DFT results

Within r2SCAN with independent particles and HSE06's gap, at long wavelengths, potassium copper selenide (KCuSe) (space group #194) (gap: HSE06, wavelength: 808, thickness: 500) is found to have a long-wave refractive index by independent particles of 2.40 and a long-wave birefringence by independent particles of 0.553.
Within r2SCAN+U with independent particles and HSE06's gap, at long wavelengths, strontium manganese niobium oxide (Sr3MnNb2O9) (space group #150) (gap: HSE06, wavelength: 589, thickness: 500) is found to have a long-wave refractive index by independent particles of 2.10 and a long-wave birefringence by independent particles of 0.034.
Within r2SCAN with independent particles and HSE06's gap, at long wavelengths, sodium magnesium phosphide (NaMgP) (space group #62) (gap: HSE06, wavelength: 400, thickness: 500) is found to have a long-wave refractive index by independent particles of 2.62 and a long-wave birefringence by independent particles of 0.044.
Within r2SCAN with independent particles and G0W0's gap, at long wavelengths, perovskite cesium calcium hydride (gap: G0W0, wavelength: 589, thickness: 500) is found to have a long-wave refractive index by independent particles of 1.66 and a long-wave birefringence by independent particles of 0.000.
ordered InSb0.25P0.75 (space group #115) (gap: HSE06, wavelength: 589, thickness: 500) was studied in r2SCAN with independent particles and HSE06's gap, at long wavelengths, where its long-wave refractive index by independent particles equals 3.32 and its long-wave birefringence by independent particles equals 0.054.
Within r2SCAN+rVV10 with independent particles and HSE06's gap, at long wavelengths, cubic potassium hexabromopalladate(IV) (gap: HSE06, wavelength: 589, thickness: 500) is found to have a long-wave refractive index by independent particles of 2.37 and a long-wave birefringence by independent particles of 0.000.
Within r2SCAN+rVV10 with independent particles and HSE06's gap, at long wavelengths, RbBr3 (rubidium tribromide) (space group #140) (gap: HSE06, wavelength: 589, thickness: 500) is found to have a long-wave refractive index by independent particles of 2.24 and a long-wave birefringence by independent particles of 0.882.
Within r2SCAN with independent particles and G0W0's gap, at long wavelengths, BaZnAsF (space group P4/nmm) (gap: G0W0, wavelength: 808, thickness: 500) is found to have a long-wave refractive index by independent particles of 2.61 and a long-wave birefringence by independent particles of 0.248.